Calculated properties

compound & symmetry & system & functional & remark & result & measured \\
\hline
hexagonal MoVSe$_4$ & P$\bar{6}$m2 & on the lattice of MoVS4 & PBEsol & - & magnetic moment 0.12 μB/atom & - \\
Hg7Sn & Fm-3m & - & r2SCAN & without LO-TO splitting & highest zone-center phonon 80 cm-1 & - \\
wurtzite GaAs & P63mc & +4.5% shear strain between [0001] and [11-20] & HISS & - & calculated band gap 1.69 eV & unstrained GaAs (phase not stated): band gap = 1.42 eV (298 K, direct, intrinsic) \\
monoclinic ordered GaTe$_{0.5}$Se$_{0.5}$ & Pm & - & rVV10 & - & bulk modulus 28 GPa & - \\
Lu2Sc2InN5 & R3m & - & PBEsol & - & bulk modulus 194 GPa & - \\
tetragonal Ra$_2$AuInO$_4$ & P4/mmm & +0.75% biaxial strain in the (110) plane & PET-MAD-S 1.6 (machine-learned potential) & - & volume 19.5 Å³/atom & - \\
rhombohedral ordered AlP$_{0.25}$As$_{0.5}$Sb$_{0.25}$ & R3m & +1% uniaxial strain along [0001] & SOGGA & - & energy relative to the unstrained cell 0.840 meV/atom; uniaxial stress, positive in tension 1.180 GPa & - \\
LaPd2Pt2Ag & Imm2 & - & HSE06 & - & density of states within about 0.4 eV of the Fermi level 0.538 states/eV per atom & - \\